We ran r2SCAN+rVV10 on InBi2 in C2/m, monoclinic and found that its total magnetic moment per atom is 0.00 Bohr magnetons per atom.

When Na2CuCoF6 in P2_1/c, monoclinic is calculated with HSE06, the E_form is -2.47 eV/atom.

We ran r2SCAN on IrV2O6 in P4_2/mnm, tetragonal (wavelength: 633, thickness: 10) and found that its 633 nm reflectivity is 36 %, its plasmonic figure of merit −ε′/ε″ at 633 nm is 0.00, its CIELAB lightness is 62, its colour coordinate a* is 0.00, its CIE 1976 colour parameter b* is 10 and its C* (CIE L*C*h) is 10.

When Ge2N in P-3 is calculated with r2SCAN, the total magnetic moment per atom is 0.00 Bohr magnetons per atom.

When NbPO5 in Ima2 is calculated with r2SCAN, the total magnetic moment per atom is 0.00 Bohr magnetons per atom.

We ran r2SCAN+rVV10 on ZrMnP2S in P2_1/m, monoclinic and found that its largest atomic magnetic moment is 3.76 μ_B, its saturation magnetisation μ_0M_s is 0.00 T, its absolute value of the spin polarization at EF is 0.00 % and its energy advantage of parallel spin alignment over the best alternative arrangement is -87 meV per magnetic atom.

We ran HSE06 on AlBN2 in I-42d, tetragonal and found that its calculated smallest direct band-gap energy Eg,dir is 4.17 eV.

When ZnSnWSe5 in P3, trigonal is calculated with r2SCAN+rVV10, the density is 6.55 g/cm^3, the E_hull (compound itself excluded from the hull) is 61 meV atom⁻¹, the cohesive energy of the solid is 3.92 eV/atom and the total density of states (TDOS) at EF is 0.06 per eV per atom.